{"formula": "a-SiO2 with an OH site density of 4.1 sites/nm²", "case": "H2 adsorbed on a full inhibitor layer of benzotriazole (bound by benzotriazole + OH* → C6H4N3* + H2O; 2.1 per nm²), 1.45 nm² surface unit cell", "xc": "r2SCAN+rVV10", "remark": "one patch of a glass that a learned potential made; the slab has a lower form", "change in the cell's dipole moment on adsorption (positive if its positive end points outward) [e Å]": -0.05, "zero-point vibrational energy correction to E_ads [eV]": 0.04, "harmonic adsorption entropy at 250 °C and 1 bar [J/(mol K)]": -59}